rhombohedral ordered Sn0.25Si0.75 (R3m) by DFT (PBEsol) -> elastic constant C44 40.96 GPa, Poisson's ratio (Hill average) 0.249, Vickers hardness (empirical estimate) 6.695 GPa, longitudinal speed of sound in a polycrystal 6.061 km/s, transverse speed of sound in a polycrystal 3.502 km/s, elastic Debye temperature 405.2 K